Computed values

With r²SCAN+rVV10, we obtain for FePZr in Pnma (spin polarisation off) a density of 7.19 g/cm³, a cohesive energy of 5.80 eV/atom and a states at Fermi level of 0.727 per eV per atom.

With r2SCAN, we obtain for Ba3Fe2O6 in I4/mmm a density of 6.02 g/cm³, an energy above competing phases of -12 meV/atom and a cohesive energy of 5.39 eV/atom.

Calculations on Fe6GeMn in Fm-3m with r2SCAN yield a density of 7.98 g/cm³, an energy above competing phases of 100 meV/atom, a cohesive energy of 4.35 eV/atom and a states at Fermi level of 0.68 per eV per atom.

With r²SCAN+rVV10, we obtain for BiCuMo2O8 in C2/m a density of 6.39 g/cm³ and a cohesive energy of 5.24 eV/atom.

Calculations on IrTaTi4 in P4/mmm with r2SCAN yield a density of 9.50 g/cm³, an energy above competing phases of 103 meV/atom, a cohesive energy of 5.94 eV/atom and a states at Fermi level of 0.95 per eV per atom.

Calculations on SSiTe in P21/c with r²SCAN+rVV10 yield a density of 3.68 g/cm³, an energy above competing phases of 17 meV/atom and a cohesive energy of 3.87 eV/atom.

Calculations on CaF8Sb2 in C2/m with r²SCAN+rVV10 yield a density of 4.24 g/cm³, an energy above competing phases of 23 meV/atom and a cohesive energy of 4.33 eV/atom.

With r2SCAN, we obtain for hcp Zn in P63/mmc (no spin) a density of 7.57 g/cm³, a cohesive energy of 1.47 eV/atom and a states at Fermi level of 0.183 per eV per atom. In experiments on Zn (P63/mmc), the density is 7.13 g/cm³ (at STP). In experiments on Zn (hcp, P63/mmc), the cohesive energy is 1.35 eV per atom (0 K).

Calculations on HgCdAsBr in Pmma with r²SCAN+rVV10 yield a density of 6.38 g/cm³, an energy above competing phases of 27 meV/atom and a cohesive energy of 2.07 eV/atom.

With r²SCAN+rVV10, we obtain for CaLi4Mg8 in I4/mmm a density of 1.48 g/cm³, an energy above competing phases of 30 meV/atom, a cohesive energy of 1.83 eV/atom and a states at Fermi level of 0.41 per eV per atom.

Calculations on Zn4Te3S in P-43m with r2SCAN yield a density of 5.37 g/cm³, an energy above competing phases of 46 meV/atom and a cohesive energy of 2.57 eV/atom.

With r2SCAN, we obtain for Zr2CoAl3 in R-3m a density of 5.34 g/cm³, an energy above competing phases of 16 meV/atom, a cohesive energy of 5.03 eV/atom and a states at Fermi level of 0.54 per eV per atom.

With r²SCAN+rVV10, we obtain for Ga3Y in P63/mmc a density of 6.53 g/cm³, an energy above competing phases of 4 meV/atom, a cohesive energy of 3.96 eV/atom and a states at Fermi level of 0.25 per eV per atom.

With r2SCAN, we obtain for GeO8Th3 in I-42m a density of 8.75 g/cm³, an energy above competing phases of 74 meV/atom and a cohesive energy of 7.23 eV/atom.

With r²SCANh, we obtain for TlLu7Ta8O32 in C2 a density of 9.57 g/cm³ and an energy above competing phases of 4 meV/atom.

With r2SCAN, we obtain for SrTh31 in Pm-3m a density of 11.64 g/cm³, an energy above competing phases of 45 meV/atom, a cohesive energy of 5.75 eV/atom and a states at Fermi level of 1.22 per eV per atom.